First-principles data

crystal; system; functional; remark; result
Si0.5Ge0.5(100) (2×1) reconstruction with one H on each atom of the dimers; etch step (*Si)2(*SiH)GeF + HF(g) → (*Si)2GeF2 + *SiH2 (HF breaking the Ge-Si dimer bond), at a site where one Ge atom starts bonded to F at 1.76, Si at 2.40, Si at 2.41, Si at 2.45 Å, 1.22 nm² cell; rev-vdW-DF2//r2SCAN+rVV10; "not checked against measurements; one random arrangement of the alloy"; adsorption energy before reaction (negative if bound) -0.51 eV
amorphous oxide with a metal composition of In:Ga:Zn = 3:2:1; "In atom (with a share of the trapped electrons; neighbours O at 2.17, 2.24, 2.26, 2.27 and 2.31 Å; nearest metal In at 3.09 Å; 1.74 Å from the defect) at an O vacancy (charge 0; the missing O was bonded to 2 In and 1 Ga; nearest metals In at 1.7 Å, In at 1.9 Å, Ga at 2.6 Å, Ga at 3.1 Å and Ga at 3.4 Å)"; DFT-r2SCAN; a learned potential made the glass; gain of s electrons in the atom's sphere (relative to the same atom without the defect) 0.09
cleavage of the Si–H bond in SiH(OH)2-H by aqueous HF; 3 further explicit waters, etchant at 1 mol/L, associative path; ωB97M-V/SMD//B3LYP-D4; "this method missed its lab check; the change with temperature is unreliable"; "Gibbs energy barrier at 80 °C (largest rise from the reactants or any minimum reached first) 76.6 kJ/mol; log10 of the Eyring rate per bond in s⁻¹ (80 °C, 1 mol/L of etchant) 1.5"
HfS2 (P-3m1) with Br on 2.08% of the S sites (6.2×10²⁰ cm⁻³); bulk layered crystal, periodic array of neutral dopants, at the undoped r2SCAN+rVV10 lattice, no spin-orbit coupling; LAK on r2SCAN+rVV10 geometries; not checked against measurements; "Fermi level above the conduction band edge (undoped host with as many electrons in rigid bands) 0.108 eV; density of states at the Fermi level (undoped host with as many electrons in rigid bands) 1e+22 per eV per cm³"